| Crystal | Space group | Method | Frequency of the lowest Γ-point optical mode (negative values denote imaginary frequencies) [cm⁻¹] | e-ph coupling constant | Electron mean free path at 300 K [nm] |
|---|---|---|---|---|---|
| scandium hafnium ruthenium silicide (Sc2HfRu3Si3) | Amm2 | PBEsol | 118.3 | 0.377 | 4.459 |